When Bi8PdO8Br12 [C2/m] is calculated with HSE06, the calculated VBM–CBM gap is 1.16 eV.

We ran HSE06 on PtBiSb [P213] and found that its calculated VBM–CBM gap is 0.00 eV.

We ran HSE06 on Bi2CdS4 [Fd-3m] and found that its calculated VBM–CBM gap is 1.53 eV.

When Rb2MgSnO4 [I-4] is calculated with HSE06, the calculated VBM–CBM gap is 4.36 eV.

We ran HSE06 with spin-orbit coupling on Mg2ZnP2 [I-42d] and found that its calculated VBM–CBM gap is 1.86 eV.

We ran HSE06 on monoclinic samarium(III) molybdate (remark: 4f levels left out) and found that its calculated VBM–CBM gap is 5.04 eV.

When MnFe5Al4 [Pmmm] is calculated with r2SCAN, the calculated VBM–CBM gap is 0.00 eV.

When SiSeS [P21/c] is calculated with HSE06, the calculated VBM–CBM gap is 3.56 eV.

When chalcopyrite copper aluminum sulfide [I-42d] is calculated with r2SCAN, the calculated VBM–CBM gap is 2.28 eV. As measured, it has a band gap of 3.46 eV (chalcopyrite).

When Cr7Se12 [C2/m] is calculated with r2SCAN, the calculated VBM–CBM gap is 0.00 eV.

We ran HSE06 on Ca2PbF6 [Pnma] and found that its calculated VBM–CBM gap is 6.19 eV.

We ran r2SCAN on NaPtRhO4 [Pnma] and found that its calculated VBM–CBM gap is 0.38 eV.

We ran HSE06 on La2AlN3 [C2/c] and found that its calculated VBM–CBM gap is 2.57 eV.

We ran DD-r2SCANH with spin-orbit coupling on Na2HgF4 [Fd-3m] and found that its calculated VBM–CBM gap is 7.39 eV.

We ran DD-r2SCANH with spin-orbit coupling on GeSi4C5 [I-4] and found that its calculated VBM–CBM gap is 2.65 eV.

We ran HSE06+D3 on KMgAs [P4/nmm] and found that its calculated VBM–CBM gap is 2.29 eV.

We ran an optimally tuned hybrid with spin-orbit coupling on RbPSeS2 [Immm] and found that its calculated VBM–CBM gap is 3.13 eV.

We ran r2SCANh on Sr3Cd2As2Se2 [R-3m] and found that its calculated VBM–CBM gap is 1.66 eV.

We ran HSE06 on Zn2SnS4 [I-4] and found that its calculated VBM–CBM gap is 2.58 eV.

We ran HSE06 on BiMgTaO6 [P42nm] and found that its calculated VBM–CBM gap is 2.65 eV.

When NaLiSbAsO6 [R3] is calculated with G0W0 with spin-orbit coupling, the calculated VBM–CBM gap is 6.07 eV.

We ran DD-r2SCANH with spin-orbit coupling on LiBiOTe [P4/nmm] and found that its calculated VBM–CBM gap is 0.98 eV.

We ran r2SCANh on PbLa7GaAl7O24 [P1] and found that its calculated VBM–CBM gap is 1.73 eV.

When BaTiN2 [Pbca] is calculated with r2SCAN+rVV10, the calculated VBM–CBM gap is 2.34 eV.

When NaB4P5 [P-4m2] is calculated with HSE06, the calculated VBM–CBM gap is 2.09 eV.

We ran HSE06 on CsKPtTe2Se [P-1] and found that its calculated VBM–CBM gap is 1.59 eV.

When Cs3InO3 [P21/c] is calculated with HSE06, the calculated VBM–CBM gap is 3.57 eV.

We ran DD-r2SCANH with spin-orbit coupling on ZnAlSbTe [Cc] and found that its calculated VBM–CBM gap is 2.06 eV.

We ran HSE06 on Ga2AlF7 [Cmcm] and found that its calculated VBM–CBM gap is 5.01 eV.

We ran HSE06 on RbNaCa2I6 [R-3] and found that its calculated VBM–CBM gap is 5.13 eV.

When Be2V2O7 [P-1] is calculated with HSE06, the calculated VBM–CBM gap is 2.87 eV.

When LiGdHg2Cd12S16 [Cm] is calculated with r2SCAN+rVV10, the calculated VBM–CBM gap is 1.51 eV.